DFT results

Calculations on molybdenum cluster (n = 4) on a bare TiN(111) substrate with an titanium-terminated surface (unreacted with the surface) with DFT-PBEsol (remark: the same calculation in r2SCAN+rVV10 missed its lab check; includes a change of the slab's own moment; the slab's magnetism may be an artefact) yield an energy of the heaped or upright form less the flat-lying form of 1.34 eV.